First-principles data

optB86b-vdW+SOC gives PtAu₃ [P4/mmm] (on the lattice of NiAu3) an electronic DOS in a window of about ±0.2 eV centered on the Fermi energy of 0.377 states/eV per atom.

GGA-PBEsol gives HfHgSe₂ [P3m1] (remark: without LO-TO splitting) a highest-frequency Γ mode without LO–TO splitting of 224 cm^-1.

r²SCAN gives Rb₂MnSnS₄ [I4̄2m] a V/N of 27.0 Å3/atom.

GGA-PBEsol gives Ru₃Al₅ [Pmm2] a bulk modulus of 165 GPa.

r²SCAN gives In₃Sn₂ [P3̄m1] a formation energy per atom of 0.04 eV per atom.

r²SCAN predicts that HfZrSi [Ima2] has an electronic DOS in a window of about ±0.4 eV centered on the Fermi energy of 0.429 states/eV per atom, a highest Gamma-point phonon wavenumber of the calculated cell of 342.3 cm^-1 and a mixing energy relative to Hf₂Si and Zr₂Si in the I4/mcm structure of 4.215 meV per atom.

M06-SX gives CaYAgIn [F4̄3m] an electronic DOS in a window of about ±0.2 eV centered on the Fermi energy of 0.361 states/eV per atom and a Fermi velocity averaged over the Fermi surface of 7.937 10⁵ m/s.

r²SCAN predicts that KIn₃F₄ [Pm] has an average high-frequency dielectric constant of 5.049 and a directionally averaged long-wavelength refractive index of 2.247.

PET-OMat-S (machine-learned potential) gives Ti₂RuCu [Fm3̄m] a bulk modulus of 164 GPa.

r²SCAN predicts that HfGeO₄ (hafnium germanate) [I4₁/amd] has a static dielectric constant of 13.6.

rigid-ion Morse (force field) predicts that LiAlSn₂O₆ [R3] has a bulk modulus of 164 GPa.

TPSS predicts that YScCuAg [P4mm] (on the lattice of YScAuAg) has an electronic DOS in a window of about ±0.2 eV centered on the Fermi energy of 0.763 states/eV per atom and a Fermi velocity averaged over the Fermi surface of 3.838 10⁵ m/s.

PET-OMat-S (machine-learned potential) predicts that CrMn₂Ni [P4/mmm] has a bulk modulus of 71 GPa.

r²SCAN gives ZrPtGe2 [P4/nmm] a calculated density of 10.30 g cm⁻³, an avg. NN distance r_NN of 2.697 Å, an a-axis lattice constant of 3.882 Å, a lattice parameter c of 9.231 Å and a ⟨d_NN⟩ (Pt site, 4-fold coordination) of 2.605 Å.

MS2 predicts that Al2SiSe [I-42d] has a calculated direct band gap of 1.705 eV.

vdW-DF2 gives V₂ZnPd₅ [I4/mmm] a net spin moment of 0.56 μ_B/atom.

SCAN predicts that Pb3Ge5 [Pmm2] has an electronic DOS in a window of about ±0.2 eV centered on the Fermi energy of 0.151 states/eV per atom.

r²SCAN gives RbTaF₆ (rubidium hexafluorotantalate(V)) [Fm3̄m] (+2% uniaxial strain along [001]) a V/N of 26.7 Å3/atom.

GGA-PBEsol predicts that Hf2TiSnC4 [P3m1] has a direction-averaged hole mass m_h (harmonic mean) of 1.599 m_0, a shear modulus (VRH average) of 47.79 GPa, a polycrystalline Young's modulus (Hill) of 129.7 GPa, a second-order elastic constant C11 of 235.2 GPa and a second-order elastic constant C12 of 143.8 GPa.

GGA-PBEsol predicts that BaNiF6 [R-3] has a second-order elastic constant C33 of 65.93 GPa and a second-order elastic constant C44 of 11.68 GPa.

GGA-PBEsol predicts that Zr₃C₂As [P6₃/mmc] (on the lattice of Ti3C2As) has an electronic DOS in a window of about ±0.4 eV centered on the Fermi energy of 0.340 states/eV per atom.

GGA-PBEsol gives PbTe (lead monotelluride) [P6₃/mmc] (+1.6% uniaxial strain along [11-20], other dimensions held) a ΔE vs. the undeformed cell of 1.502 meV per atom and a uniaxial stress (tension positive) of 0.876 GPa.

rVV10 predicts that SnPt3S8 [C2/m] (remark: without LO-TO splitting) has a highest-frequency Γ mode without LO–TO splitting of 327 cm^-1.

r²SCAN predicts that Au₂Nb₃ [I4/mmm] (at 3 GPa) has an electronic DOS in a window of about ±0.2 eV centered on the Fermi energy of 0.820 states/eV per atom.

r²SCAN predicts that ordered Hg₀.₂₅Zn₀.₇₅Te₀.₅S₀.₅ [Cm] has a V/N of 25.4 Å3/atom.

GGA-PBEsol predicts that AuBiS₂ [R3̄m] (-0.75% biaxial strain in the (0001) plane) has a lowest zone-centre optic mode frequency (negative when imaginary) of 42.96 cm^-1, an average high-frequency dielectric constant of 10.02 and a directionally averaged long-wavelength refractive index of 3.165.

GFN1-xTB (tight binding) predicts that ZrW2SSe5 [Cm] has a bulk modulus of 49 GPa.

DFT-LDA gives Sc₂TiSe₄ [Cmmm] (remark: doubtful: the smearing may have much effect on the result) a net spin moment of 0.00 μ_B/atom.

optB88-vdW predicts that MgAgAl [Cmcm] has a calculated band-gap energy of 0.00 eV.

r²SCAN predicts that TaWMo₂P₄ [Pmm2] has a V/N of 14.8 Å3/atom.

r²SCAN gives Ba2HgBiSb [P21/m] an electronic DOS in a window of about ±0.4 eV centered on the Fermi energy of 0.241 states/eV per atom and a highest Gamma-point phonon wavenumber of the calculated cell of 112.8 cm^-1.

r²SCAN predicts that MgTl2SiTe4 [I-42m] (+1.5% uniaxial strain along [100]) has a V/N of 32.7 Å3/atom.